{"formula": "K2Yb2BiAs", "sg": "P4mm", "xc": "r2SCAN+rVV10", "n(K 3p) per atom summed over filled states": 6.0, "DOS-weighted average of E − E_VBM over occupied K 3p states [eV]": -15.93, "n(Yb 5d) per atom summed over filled states": 1.5, "n(Yb 4f) per atom summed over filled states": 13.9, "DOS-weighted average of E − E_VBM over occupied Yb 4f states [eV]": -0.07, "n(Bi 6s) per atom summed over filled states": 1.6}
{"formula": "LaNi2Zn2", "sg": "I4/mmm", "xc": "r2SCAN", "n(La 5d) per atom summed over filled states": 2.6, "occupied La 5d band center relative to the Fermi level [eV]": -2.50, "n(La 4f) per atom summed over filled states": 0.2, "occupied La 4f band center relative to the Fermi level [eV]": -1.70, "n(Ni 3d) per atom summed over filled states": 9.0, "occupied Ni 3d band center relative to the Fermi level [eV]": -1.78}
{"formula": "AgCuIn2S4", "sg": "I-42m", "xc": "r2SCAN", "n(In 5p) per atom summed over filled states": 1.5, "n(S 3p) per atom summed over filled states": 4.8, "DOS-weighted average of E − E_VBM over occupied S 3p states [eV]": -3.70}
{"formula": "NiS2O6F2", "sg": "P-3", "xc": "r2SCAN+U+rVV10", "n(F 2p) per atom summed over filled states": 5.4, "DOS-weighted average of E − E_VBM over occupied F 2p states [eV]": -5.07}
{"formula": "LaMoN3", "sg": "C2/c", "xc": "r2SCAN", "n(La 5d) per atom summed over filled states": 1.3, "DOS-weighted average of E − E_VBM over occupied La 5d states [eV]": -2.16, "n(La 4f) per atom summed over filled states": 0.2, "DOS-weighted average of E − E_VBM over occupied La 4f states [eV]": -1.12, "n(Mo 4d) per atom summed over filled states": 3.9, "DOS-weighted average of E − E_VBM over occupied Mo 4d states [eV]": -3.33}
{"formula": "C2H8N6NiS2", "sg": "P2_1/c", "xc": "r2SCAN+rVV10", "n(Ni 3d) per atom summed over filled states": 8.7, "DOS-weighted average of E − E_VBM over occupied Ni 3d states [eV]": -1.26, "n(C 2p) per atom summed over filled states": 1.9, "DOS-weighted average of E − E_VBM over occupied C 2p states [eV]": -6.26, "n(N 2p) per atom summed over filled states": 3.8, "DOS-weighted average of E − E_VBM over occupied N 2p states [eV]": -6.07}
{"formula": "LaAgAu2", "sg": "Fm-3m", "xc": "r2SCAN", "n(Au 5d) per atom summed over filled states": 9.6, "occupied Au 5d band center relative to the Fermi level [eV]": -4.64}
{"formula": "C14H24CuN2O10S4", "sg": "P-1", "xc": "r2SCAN+rVV10", "n(N 2p) per atom summed over filled states": 3.6, "DOS-weighted average of E − E_VBM over occupied N 2p states [eV]": -5.17, "n(H 1s) per atom summed over filled states": 0.6, "DOS-weighted average of E − E_VBM over occupied H 1s states [eV]": -5.81, "n(Cu 3d) per atom summed over filled states": 9.3, "DOS-weighted average of E − E_VBM over occupied Cu 3d states [eV]": -1.90}
{"formula": "GdCo2CmO6", "sg": "Pmc21", "xc": "r2SCAN+U", "n(Gd 5d) per atom summed over filled states": 1.2, "DOS-weighted average of E − E_VBM over occupied Gd 5d states [eV]": -3.52, "n(Gd 4f) per atom summed over filled states": 7.1, "DOS-weighted average of E − E_VBM over occupied Gd 4f states [eV]": -2.91, "n(Co 3d) per atom summed over filled states": 7.1, "DOS-weighted average of E − E_VBM over occupied Co 3d states [eV]": -3.10}
{"formula": "Ca5Ga2Al", "sg": "I4/mcm", "xc": "r2SCAN", "n(Ga 4s) per atom summed over filled states": 1.5, "occupied Ga 4s band center relative to the Fermi level [eV]": -5.92, "n(Ga 4p) per atom summed over filled states": 3.2, "occupied Ga 4p band center relative to the Fermi level [eV]": -1.38, "n(Al 3p) per atom summed over filled states": 3.6, "occupied Al 3p band center relative to the Fermi level [eV]": -0.91}
{"formula": "ScHfNiSi2", "sg": "C2/m", "xc": "r2SCAN", "n(Sc 3d) per atom summed over filled states": 2.0, "occupied Sc 3d band center relative to the Fermi level [eV]": -2.26, "n(Hf 5d) per atom summed over filled states": 3.2, "occupied Hf 5d band center relative to the Fermi level [eV]": -2.14, "n(Ni 3d) per atom summed over filled states": 8.9, "occupied Ni 3d band center relative to the Fermi level [eV]": -2.40}
{"formula": "Rb2LiVCl6", "sg": "C2/m", "xc": "r2SCAN+U", "n(Rb 4p) per atom summed over filled states": 6.0, "DOS-weighted average of E − E_VBM over occupied Rb 4p states [eV]": -9.44, "n(V 3d) per atom summed over filled states": 3.4, "DOS-weighted average of E − E_VBM over occupied V 3d states [eV]": -1.94, "n(Cl 3p) per atom summed over filled states": 5.6, "DOS-weighted average of E − E_VBM over occupied Cl 3p states [eV]": -2.26}
{"formula": "Ca5In4Ge", "sg": "P4/mmm", "xc": "r2SCAN", "n(In 5s) per atom summed over filled states": 1.6, "occupied In 5s band center relative to the Fermi level [eV]": -5.31, "n(In 5p) per atom summed over filled states": 2.7, "occupied In 5p band center relative to the Fermi level [eV]": -1.62, "n(Ge 4s) per atom summed over filled states": 1.8, "occupied Ge 4s band center relative to the Fermi level [eV]": -8.15}
{"formula": "BaCoPuSe3", "sg": "Cmcm", "xc": "r2SCAN+rVV10", "n(Ba 5p) per atom summed over filled states": 6.0, "occupied Ba 5p band center relative to the Fermi level [eV]": -13.81, "n(Co 3d) per atom summed over filled states": 7.7, "occupied Co 3d band center relative to the Fermi level [eV]": -2.10, "n(Pu 6d) per atom summed over filled states": 2.3, "n(Pu 5f) per atom summed over filled states": 5.4}
{"formula": "RbAtF", "sg": "I4/mmm", "xc": "r2SCAN+rVV10", "n(Rb 4p) per atom summed over filled states": 6.0, "DOS-weighted average of E − E_VBM over occupied Rb 4p states [eV]": -10.56, "n(At 6p) per atom summed over filled states": 4.9, "DOS-weighted average of E − E_VBM over occupied At 6p states [eV]": -2.22, "n(F 2p) per atom summed over filled states": 5.8, "DOS-weighted average of E − E_VBM over occupied F 2p states [eV]": -3.66}
{"formula": "Y6BiAs2P3", "sg": "C2/m", "xc": "r2SCAN", "n(Y 4d) per atom summed over filled states": 1.9, "n(Bi 6s) per atom summed over filled states": 1.6, "occupied Bi 6s band center relative to the Fermi level [eV]": -10.64, "n(Bi 6p) per atom summed over filled states": 3.8, "occupied Bi 6p band center relative to the Fermi level [eV]": -1.94, "n(As 4s) per atom summed over filled states": 1.5}
{"formula": "Ti2Mn2Ir2GaAl", "sg": "C222", "xc": "r2SCAN", "n(Ga 4s) per atom summed over filled states": 1.2, "DOS-weighted average of E − E_VBM over occupied Ga 4s states [eV]": -7.83, "n(Ga 4p) per atom summed over filled states": 2.8, "DOS-weighted average of E − E_VBM over occupied Ga 4p states [eV]": -3.80, "n(Al 3p) per atom summed over filled states": 2.7, "DOS-weighted average of E − E_VBM over occupied Al 3p states [eV]": -3.73}
{"formula": "LiLa4NiO8", "sg": "Cmmm", "xc": "r2SCAN+U", "n(O 2p) per atom summed over filled states": 4.9, "DOS-weighted average of E − E_VBM over occupied O 2p states [eV]": -1.91}
{"formula": "V4GaPN2", "sg": "P-6m2", "xc": "r2SCAN", "n(V 3d) per atom summed over filled states": 3.8, "occupied V 3d band center relative to the Fermi level [eV]": -2.82, "n(Ga 4s) per atom summed over filled states": 1.2, "occupied Ga 4s band center relative to the Fermi level [eV]": -6.63, "n(Ga 4p) per atom summed over filled states": 2.3, "occupied Ga 4p band center relative to the Fermi level [eV]": -3.43}
{"formula": "Mg5In2Ga", "sg": "I4/mmm", "xc": "r2SCAN", "n(In 5s) per atom summed over filled states": 1.4, "occupied In 5s band center relative to the Fermi level [eV]": -5.51, "n(In 5p) per atom summed over filled states": 2.8, "occupied In 5p band center relative to the Fermi level [eV]": -3.12, "n(Ga 4s) per atom summed over filled states": 1.7, "occupied Ga 4s band center relative to the Fermi level [eV]": -6.14}
{"formula": "CaBi2Cu2O4Se2", "sg": "I4/mmm", "xc": "r2SCAN+rVV10", "n(Bi 6s) per atom summed over filled states": 1.6, "occupied Bi 6s band center relative to the Fermi level [eV]": -8.35, "n(Bi 6p) per atom summed over filled states": 1.5, "occupied Bi 6p band center relative to the Fermi level [eV]": -3.28, "n(Cu 3d) per atom summed over filled states": 9.6, "occupied Cu 3d band center relative to the Fermi level [eV]": -2.61}
{"formula": "ZrNb2Ru3", "sg": "Cmmm", "xc": "r2SCAN", "n(Zr 4d) per atom summed over filled states": 2.9, "occupied Zr 4d band center relative to the Fermi level [eV]": -3.40, "n(Nb 4d) per atom summed over filled states": 4.0, "occupied Nb 4d band center relative to the Fermi level [eV]": -3.37, "n(Ru 4d) per atom summed over filled states": 7.3, "occupied Ru 4d band center relative to the Fermi level [eV]": -3.34}
{"formula": "Cu2RhGe", "sg": "Fmmm", "xc": "r2SCAN", "n(Cu 3d) per atom summed over filled states": 9.7, "occupied Cu 3d band center relative to the Fermi level [eV]": -3.33, "n(Rh 4d) per atom summed over filled states": 8.5, "occupied Rh 4d band center relative to the Fermi level [eV]": -2.98, "n(Ge 4s) per atom summed over filled states": 1.5, "occupied Ge 4s band center relative to the Fermi level [eV]": -9.74}
{"formula": "Rb2MgU2Te6", "sg": "C2/m", "xc": "r2SCAN+rVV10", "n(Rb 4p) per atom summed over filled states": 6.0, "DOS-weighted average of E − E_VBM over occupied Rb 4p states [eV]": -11.65, "n(U 6d) per atom summed over filled states": 2.4, "n(U 5f) per atom summed over filled states": 2.9, "DOS-weighted average of E − E_VBM over occupied U 5f states [eV]": -0.77, "n(Te 5s) per atom summed over filled states": 1.7}